Task: estimate the HSE06 on r²SCAN+rVV10 geometries result for zinc and tantalum co-doped AlN, rocksalt phase, at 33.3% and 16.7% of the cation sites, respectively (stress-free, one quasi-random Al24Zn16Ta8N48 cell) (remark: not checked against measurements).
Answer: highest filled level relative to the wurtzite phase's (aligned at the anions) -0.36 eV and lowest empty level relative to the wurtzite phase's (aligned at the anions) -0.56 eV

Q: What does HSE06 on r²SCAN+rVV10 geometries give for rock salt AlN with Dy on 16.7% of the cation sites (stress-free, one quasi-random Al40Dy8N48 cell) (remark: not checked against measurements; 4f levels left out)?
A: The highest filled level relative to the wurtzite phase's (aligned at the anions) is 0.92 eV and the lowest empty level relative to the wurtzite phase's (aligned at the anions) is -0.51 eV.

Q: What does HSE06 on r²SCAN+rVV10 geometries give for sphalerite-type AlN with Zn and Si occupying 25% and 25% of the cation sublattice, respectively (stress-free, one quasi-random Al24Zn12Si12N48 cell) (remark: not checked against measurements)?
A: The highest filled level relative to the wurtzite phase's (aligned at the anions) is -0.05 eV and the lowest empty level relative to the wurtzite phase's (aligned at the anions) is -0.47 eV.

Q: What does HSE06 on r²SCAN+rVV10 geometries give for layered hexagonal (held flat) AlN with B on 12.5% of the cation sites and Y on 12.5% of the cation sites (stress-free, one quasi-random Al36B6Y6N48 cell) (remark: not checked against measurements)?
A: The highest filled level relative to the wurtzite phase's (aligned at the anions) is 0.43 eV and the lowest empty level relative to the wurtzite phase's (aligned at the anions) is 0.09 eV.

Q: What does HSE06 on r²SCAN+rVV10 geometries give for zinc and vanadium co-doped AlN, rocksalt phase, at 25% and 12.5% of the cation sites, respectively (stress-free, one quasi-random Al30Zn12V6N48 cell) (remark: not checked against measurements)?
A: The highest filled level relative to the wurtzite phase's (aligned at the anions) is -0.30 eV and the lowest empty level relative to the wurtzite phase's (aligned at the anions) is 0.16 eV.

Q: What does HSE06 on r²SCAN+rVV10 geometries give for rs-AlN with 8.33 cation% Cr (stress-free, one quasi-random Al44Cr4N48 cell) (remark: not checked against measurements; an electronic state is unsure)?
A: The highest filled level relative to the wurtzite phase's (aligned at the anions) is -0.89 eV and the lowest empty level relative to the wurtzite phase's (aligned at the anions) is 0.77 eV.

Task: estimate the HSE06 on r²SCAN+rVV10 geometries result for layered hexagonal (held flat) GaN with Sc on 12.5% of the cation sites (stress-free, one quasi-random Ga42Sc6N48 cell) (remark: not checked against measurements).
Answer: highest filled level relative to the wurtzite phase's (aligned at the anions) 0.70 eV and lowest empty level relative to the wurtzite phase's (aligned at the anions) -0.02 eV

Task: estimate the HSE06 on r²SCAN+rVV10 geometries result for layered hexagonal (held flat) GaN with compensating vacancies on 2.08% of the cation sites and compensating vacancies on 2.08% of the N sites (stress-free, Ga47N47 cell) (remark: not checked against measurements).
Answer: highest filled level relative to the wurtzite phase's (aligned at the anions) -0.11 eV and lowest empty level relative to the wurtzite phase's (aligned at the anions) 0.06 eV

Task: estimate the HSE06 on r²SCAN+rVV10 geometries result for layered hexagonal (held flat) AlN with Mg on 33.3% of the cation sites and Ta on 16.7% of the cation sites (stress-free, one quasi-random Al24Mg16Ta8N48 cell) (remark: not checked against measurements).
Answer: highest filled level relative to the wurtzite phase's (aligned at the anions) -0.11 eV and lowest empty level relative to the wurtzite phase's (aligned at the anions) -0.45 eV

Task: estimate the HSE06 on r²SCAN+rVV10 geometries result for Na-doped zincblende Zn₀.₆₇Mg₀.₃₃O (4.17% cation substitution) with charge-compensating vacancies on 2.08% of the O sites (stress-free, one quasi-random Zn30Mg16Na2O47 cell) (remark: not checked against measurements).
Answer: highest filled level relative to the wurtzite phase's (aligned at the anions) 0.06 eV and lowest empty level relative to the wurtzite phase's (aligned at the anions) -0.17 eV

Q: What does HSE06 on r²SCAN+rVV10 geometries give for rs-GaN with 16.7 cation% Y (stress-free, one quasi-random Ga40Y8N48 cell) (remark: not checked against measurements)?
A: The highest filled level relative to the wurtzite phase's (aligned at the anions) is 0.58 eV and the lowest empty level relative to the wurtzite phase's (aligned at the anions) is -0.09 eV.

Task: estimate the HSE06 on r²SCAN+rVV10 geometries result for h-BN-like GaN with 33.3% Er substitution on the cation sublattice, layers constrained to be planar (stress-free, one quasi-random Ga32Er16N48 cell) (remark: not checked against measurements; 4f levels left out).
Answer: highest filled level relative to the wurtzite phase's (aligned at the anions) 0.80 eV and lowest empty level relative to the wurtzite phase's (aligned at the anions) -0.09 eV

Task: estimate the HSE06 on r²SCAN+rVV10 geometries result for ZB AlN containing 50% indium (cation basis) (stress-free, one quasi-random Al24In24N48 cell) (remark: not checked against measurements).
Answer: highest filled level relative to the wurtzite phase's (aligned at the anions) 0.00 eV and lowest empty level relative to the wurtzite phase's (aligned at the anions) -0.17 eV

Q: What does HSE06 on r²SCAN+rVV10 geometries give for zincblende Ga₀.₇₅Sc₀.₂₅N doped with O on 12.5% of anion sites and compensated by vacancies on 4.17% of cation sites (stress-free, one quasi-random Ga34Sc12N42O6 cell) (remark: not checked against measurements)?
A: The highest filled level relative to the wurtzite phase's (aligned at the anions) is 0.54 eV and the lowest empty level relative to the wurtzite phase's (aligned at the anions) is -0.12 eV.

Task: estimate the HSE06 on r²SCAN+rVV10 geometries result for planar-constrained hexagonal h-GaN with 4.17% of the cations replaced by Mg and 4.17% by Zr (stress-free, one quasi-random Ga44Mg2Zr2N48 cell) (remark: not checked against measurements).
Answer: highest filled level relative to the wurtzite phase's (aligned at the anions) 0.57 eV and lowest empty level relative to the wurtzite phase's (aligned at the anions) -0.01 eV

Task: estimate the HSE06 on r²SCAN+rVV10 geometries result for rock salt AlN with Sc on 16.7% of the cation sites (stress-free, one quasi-random Al40Sc8N48 cell) (remark: not checked against measurements).
Answer: highest filled level relative to the wurtzite phase's (aligned at the anions) 1.11 eV and lowest empty level relative to the wurtzite phase's (aligned at the anions) -0.44 eV